DFT results

formula  symmetry  case  experimental value  method  remark  result
Sn6GeSi5  P3m1, no. 156  -0.75% biaxial strain in the (11-20) plane  -  DFT-r2SCAN  -  ε_⊥ (normal to the (11-20) plane) 0.521 %
Ru2NiAl3  P4/mmm  +0.8% uniaxial strain along [001]  -  DFT-r2SCAN  -  density of states N(E) averaged over approximately E_F ± 0.2 eV 0.519 states/eV per atom; E(ε) − E(0) 0.526 meV/atom; applied uniaxial stress (σ > 0 for tension) 2.068 GPa
α-beryllium oxide  -  -  band gap = 10.6 eV  WC  -  calculated minimum direct band gap 7.579 eV
NiSrBr6  R-3, no. 148  -  -  PET-OMat-S (machine-learned potential)  -  isotropic shear modulus μ (Hill approximation) 6.09 GPa; polycrystalline Young's modulus (Hill) 16.67 GPa; elastic stiffness constant C11 28.42 GPa; elastic stiffness constant C12 13.83 GPa; elastic stiffness constant C13 18.11 GPa; elastic stiffness constant C33 38.87 GPa
Au6Cu5  Immm  -  -  DFT-PBEsol  -  density of states N(E) averaged over approximately E_F ± 0.4 eV 0.280 states/eV per atom
ordered CsPbI0.75Cl2.25  Pm, no. 6  -  -  DFT-HSE06  -  calculated minimum direct band gap 3.572 eV; harmonic mean of the directional hole effective masses 1.660 m0
1T-palladium diselenide  -  +2.4% uniaxial strain along [0001], other dimensions held  -  DFT-HSE06  -  density of states N(E) averaged over approximately E_F ± 0.2 eV 0.292 states/eV per atom; mean Fermi speed 4.556 10⁵ m/s
RuY2LiO6  P21/c, no. 14  -  -  DFT-PBEsol  doubtful: the gap is so narrow that the bands may be inverted  harmonic mean of the directional hole effective masses 2.151 m0